Calculated properties

r²SCAN+rVV10 with HSE06 band edges run on I-42d CuGaS2(101) on P31c Si3N4(10-10) finished: band offset VBM(CuGaS2) − VBM(Si3N4) = 0.240 eV, band offset CBM(CuGaS2) − CBM(Si3N4) = -3.72 eV
r²SCAN+rVV10 run on Al(111)–MgO(001) (rock salt structure) interface (remark: this method failed a lab check: a work of adhesion's change between two substrates) finished: W_sep = 0.560 J/m^2, adhesion work (no more than twice the surface energy of the metal) = 0.556 J/m^2, θ_c = 117 deg
r²SCAN+rVV10 run on R-3m PtCoO2(01-12)/Fm-3m ZrO2(111) interface (remark: this method failed a lab check: work of separation) finished: W_sep = 1.72 J/m^2
r²SCAN+rVV10 with HSE06 band edges run on R-3m Ge4As2Te7(0001)/Cmcm MgTi2O5(001) interface finished: band offset VBM(Ge4As2Te7) − VBM(MgTi2O5) = 1.76 eV, band offset CBM(Ge4As2Te7) − CBM(MgTi2O5) = -2.53 eV
HSE06 + spin-orbit coupling run on Ge/Al0.0625Ga0.9375P0.6875Sb0.3125 heterostructure, pseudomorphic on GaAs(110) (remark: this method failed a lab check: barrier for electrons) finished: band offset CBM(Al0.0625Ga0.9375P0.6875Sb0.3125) − CBM(Ge) = 0.324 eV
r²SCAN+rVV10 run on P21/m Ir4Si5(001) on I-42m Cu2CdSiTe4(103), fit 2 finished: smallest cross-interface atomic separation = 2.29 Å, potential step due to the interface dipole = 0.224 eV
HSE06 + spin-orbit coupling run on In0.4375Ga0.5625As0.3125P0.6875/InAlAs (In content 12.5%) heterostructure, pseudomorphic on In0.375Al0.625As(110) finished: band offset CBM(In0.125Al0.875As) − CBM(In0.4375Ga0.5625As0.3125P0.6875) = 0.532 eV, band offset VBM(In0.4375Ga0.5625As0.3125P0.6875) − VBM(In0.125Al0.875As) = 0.204 eV, calculated energy gap of In0.4375Ga0.5625As0.3125P0.6875 = 1.16 eV, calculated energy gap of In0.125Al0.875As = 1.89 eV
r²SCAN+rVV10 with HSE06 band edges run on F-43m GaP(110) on C2/c Nb2O5(100) finished: band offset VBM(GaP) − VBM(Nb2O5) = 2.58 eV, band offset CBM(GaP) − CBM(Nb2O5) = 0.684 eV
r2SCAN run on Ti3InC2 in P63/mmc finished: formation enthalpy = -0.89 eV/atom
r²SCAN+rVV10 with HSE06 band edges run on P-3m1 Zr5Te6(10-10) on R-3m GaGeTe(0001) (remark: this method failed a lab check: a barrier's change between two metals on one substrate) finished: electron Schottky barrier = 0.438 eV, hole Schottky barrier = 0.366 eV
r²SCAN with HSE06 band edges run on LaTi on HfO2 (remark: a learned potential made the glass; doubtful) finished: hole Schottky barrier = 4.61 eV
r²SCAN+rVV10 run on P4/mbm Nb3Si2(100)/F-43m GaN(110) interface finished: smallest cross-interface atomic separation = 1.86 Å, potential step due to the interface dipole = -0.954 eV
r²SCAN+rVV10 run on Pm-3m MgAg(100) on Pnma Ca2SiO4(100) finished: smallest cross-interface atomic separation = 2.11 Å, potential step due to the interface dipole = 2.72 eV
r²SCAN+rVV10 run on Fm-3m Ni(100)/Pca21 ZrO2(100) interface finished: smallest cross-interface atomic separation = 1.96 Å, potential step due to the interface dipole = 0.559 eV
r2SCAN run on orthorhombic Y3ThN4 in Cmmm, No. 65 finished: bulk modulus B_0 = 171 GPa
r²SCAN+rVV10 with HSE06 band edges run on vertical PtSeS/Mo0.75W0.25Se2 heterostructure of monolayers (remark: this method failed a lab check: barrier for holes) finished: band offset VBM(Mo0.75W0.25Se2) − VBM(PtSeS) = 1.09 eV
r²SCAN+rVV10 run on P-6m2 TaN(10-10)/Pnnm NiSb2(101) interface finished: W_sep = 0.769 J/m^2, smallest cross-interface atomic separation = 2.14 Å, contact potential V_c = 0.812 eV
r²SCAN+rVV10 run on I4/mmm TiAl3(001)/Pm-3m LaAlO3(100) interface finished: smallest cross-interface atomic separation = 1.98 Å, potential step due to the interface dipole = 1.33 eV
r²SCAN+rVV10 run on R-3m PtTe(0001) on P-3c1 Mg4Nb2O9(0001) (remark: this method failed a lab check: work of separation) finished: W_sep = 0.449 J/m^2
r²SCAN+rVV10 with HSE06 band edges run on P-3m1 Ta2C(0001) deposited on P-3m1 CaMg2N2(0001), lattice match 2 (remark: this method failed a lab check: a barrier's change between two metals on one substrate) finished: electron Schottky barrier = 2.26 eV, hole Schottky barrier = 1.04 eV
r²SCAN+rVV10 with HSE06 band edges run on R-3m Bi2Te3(0001)/P-3m1 La2O3(0001) interface finished: band offset VBM(Bi2Te3) − VBM(La2O3) = 0.962 eV, band offset CBM(Bi2Te3) − CBM(La2O3) = -4.05 eV
r²SCAN+rVV10 with HSE06 band edges run on Os(0001)–BeO(11−20) (wurtzite structure) interface finished: electron Schottky barrier = 5.34 eV
r²SCAN+rVV10 run on F-43m BeTe(110)/Fm-3m NaCl(110) interface, lattice match 3 finished: W_sep = 0.677 J/m^2, smallest cross-interface atomic separation = 2.16 Å, potential step due to the interface dipole = 2.20 eV
r²SCAN+rVV10 run on P6/mmm TaB2(10-11)/R-3m KYS2(10-14) interface (remark: this method failed a lab check: work of separation) finished: W_sep = 1.14 J/m^2